Simulation summary

Q: What does r2SCAN shifted to the HSE06 gap give for AgCu2MgO2(SeO4)2 in P1?
A: The n(589 nm) at 52° from the b axis is 2.63, the refractive index at 589 nm at 42° to the c axis is 2.03 and the refractive index at 589 nm in a direction 49° from the a axis is 2.40.

Task: estimate the r2SCAN shifted to the HSE06 gap result for K2Tl2ZnF6 in C2/m.
Answer: refractive index at 589 nm nearly normal to the ab plane 1.68, n (E ∥ b, λ = 589 nm) 1.68 and refractive index at 589 nm in a direction 5° from the a axis 1.73

Task: estimate the r2SCAN+U shifted to the HSE06 gap result for RhFeNa2O4 in P2/m, monoclinic.
Answer: refractive index at 589 nm normal to the ab plane 2.04, n (E ∥ b, λ = 589 nm) 2.39 and index of refraction for a-polarized light (589 nm) 2.47

Task: estimate the r2SCAN+rVV10 shifted to the HSE06 gap result for C15H16O3S in Pc.
Answer: refractive index at 589 nm normal to the ab plane 1.66, n (E ∥ b, λ = 589 nm) 1.82 and index of refraction for a-polarized light (589 nm) 2.03

Q: What does r2SCAN shifted to the HSE06 gap give for TaBa5N5 in Pbcm, orthorhombic?
A: The index of refraction for a-polarized light (589 nm) is 2.72, the n (E ∥ b, λ = 589 nm) is 2.74 and the refractive index for 589 nm light polarised parallel to the c-axis is 2.71.

Task: estimate the r2SCAN+rVV10 shifted to the HSE06 gap result for CuC5NH3I4 in P-1, triclinic.
Answer: refractive index at 589 nm in a direction 40° from the a axis 2.05, n(589 nm) at 43° from the b axis 2.36 and refractive index at 589 nm at 17° to the c axis 3.46

Task: estimate the r2SCAN+rVV10 shifted to the HSE06 gap result for BaAg2OsBr8 in P-1.
Answer: n(589 nm) at 20° from the b axis 2.18, refractive index n for 589 nm light polarised nearly normal to the b–c plane 1.99 and refractive index at 589 nm at 20° to the c axis 2.36

Task: estimate the r2SCAN+rVV10 shifted to the HSE06 gap result for PuAgTlCl5 in C2/c, monoclinic.
Answer: refractive index at 589 nm at 25° to the c axis 1.81, refractive index at 589 nm in a direction 41° from the a axis 1.86 and n (E ∥ b, λ = 589 nm) 1.87